Calculated properties

According to r²SCAN, tritin tetroxide in P4₂/mbc, #135 has a Raman shift Δν̃ of the most intense peak of 169 cm⁻¹, an area percentage of the strongest Raman peak of 31, a scattering efficiency of the strongest Raman line of 630 ×10⁻⁹ per cm per sr, a spectrally integrated Raman efficiency (all bands) of 2000 ×10⁻⁹ per cm per sr and an average electronic dielectric constant of 5.15.